{"compound": "P6_3mc GaN", "system": "(0001) film at +1% biaxial strain, lowest unconstrained path found for polarization reversal in 48 formula units", "method": "HSE06 on r2SCAN+rVV10 geometries", "remark": "not checked against measurements", "switching barrier [meV per formula unit]": 113.6}
{"compound": "gas-phase dissociative electron attachment e⁻ + TaEtCl4 → TaCl4⁻ + C2H5", "method": "r2SCAN-D4//ωB97X-D3(BJ)", "remark": "not checked against measurements; a ground state's spin is unsure", "thermochemical threshold energy at 0 K [eV]": 0.41}
{"compound": "orthorhombic ZrSi₂ (0 2 1)", "space_group": "#63", "system": "outer planes as cut: Zr/Si/Si/Si at depths of 0.0/0.7/1.0/2.0 Å, axes: 3.7 × 14.8 × 3.7 Å", "method": "optB88-vdW//rev-vdW-DF2", "remark": "not checked against measurements", "work function [eV]": 3.6, "measured": "ZrSi2 (Cmcm): work function 3.9 eV"}
{"compound": "gas-phase reaction VCl3(OSiMe3) → VCl3 + OSiMe3", "method": "a collision-limit estimate on ωB97M-V//PBE0-D3(BJ)", "remark": "not checked against measurements; unsure, as CCSD(T) disagrees", "log10 of an upper bound on the high-pressure rate constant in s⁻¹ (200 °C)": -21.6, "log10 of an upper bound on the high-pressure rate constant in s⁻¹ (300 °C)": -14.4, "log10 of an upper bound on the high-pressure rate constant in s⁻¹ (400 °C)": -9.4}